Computed values

O at the coincidence interface of Ir(111) with Ti-terminated TiN(111) (one solute atom per 1.02 nm², matched at 16:13 surface cells, rotated by 13.9°, TiN strained by 0.8% and 0.8%) was studied in PBEsol (remark: the same calculation in r2SCAN missed its lab check; an idealized interface, with no sites tried inside the TiN; the conductor would break within itself first), where its Rice-Wang ΔW_sep per solute, solute retained on the cleaved TiN surface (< 0 embrittling) equals -4.28 eV.